monoclinic hafnium(IV) oxide, Fe_Hf, charge state +2, total spin 3, approximate point group C1 | DD-PBE0 on HSE06 geometries (remark: a lower, rearranged state exists) | total net spin on iron atoms: 3.58 electrons | total net spin on hafnium atoms: -0.03 electrons | total net spin on oxygen atoms: 2.45 electrons
wurtzite gallium mononitride in P63mc, no. 186, Fe_i, q = +3, S = 5/2, approximately C_3v symmetry | r²SCAN on HSE06 geometries | total net spin on iron atoms: 3.66 electrons | total net spin on gallium atoms: 0.06 electrons | total net spin on nitrogen atoms: 1.27 electrons
β-trisilicon tetranitride, Fe_i, charge state 0, total spin 1, approximate point group S6 | PBEsol on HSE06 geometries | total net spin on iron atoms: 2.15 electrons | total net spin on nitrogen atoms: -0.02 electrons | total net spin on silicon atoms: -0.13 electrons
anatase TiO2 in I41/amd, Fe on Ti's site, charge -2, spin 2, about D2d symmetry | DD-PBE0 on HSE06 geometries | total net spin on iron atoms: 3.79 electrons | total net spin on oxygen atoms: 0.36 electrons | total net spin on titanium atoms: -0.15 electrons
beta-gallium sesquioxide, Fe_Ga, +1 charge state, total spin 2, Ga site with 6 bonds to O averaging 2.00 Å, approximate point group C1 | HSE06 hybrid DFT (remark: the ground state is unsure) | total net spin on iron atoms: 3.64 electrons | total net spin on gallium atoms: 0.04 electrons | total net spin on oxygen atoms: 0.32 electrons
diamond cubic elemental silicon in Fd-3m, no. 227, In_Si-Fe_i, defect charge 0, electron spin 3/2, point symmetry close to C_2v | r²SCAN on HSE06 geometries | total net spin on iron atoms: 2.53 electrons | total net spin on indium atoms: 0.07 electrons | total net spin on silicon atoms: 0.40 electrons
alpha-quartz silicon(IV) oxide in P3221, no. 154, Fe_Si, +1 charge state, S = 3/2, symmetry close to C2 | r²SCAN on HSE06 geometries | total net spin on iron atoms: 2.39 electrons | total net spin on oxygen atoms: 0.56 electrons | total net spin on silicon atoms: 0.05 electrons
zinc-blende SiGe in F-43m, interstitial Fe, an ordered alloy, charge +1, spin 3/2, about C3v symmetry | HSE06 hybrid DFT | total net spin on iron atoms: 2.81 electrons | total net spin on germanium atoms: 0.03 electrons | total net spin on silicon atoms: 0.16 electrons
hafnium zirconate (HfZrO4) in Pc, no. 7, Fe_Hf, polar orthorhombic phase, alternating Hf/Zr (001) layers, charge state -1, S = 5/2, approximately C1 symmetry | DD-PBE0 on HSE06 geometries | total net spin on iron atoms: 4.28 electrons | total net spin on hafnium atoms: 0.01 electrons | total net spin on oxygen atoms: 0.69 electrons | total net spin on zirconium atoms: 0.02 electrons
rutile tin(IV) oxide, Fe_Sn, charge 0, spin 2, about D2h symmetry | PBEsol on HSE06 geometries | total net spin on iron atoms: 3.27 electrons | total net spin on oxygen atoms: 0.67 electrons | total net spin on tin atoms: 0.06 electrons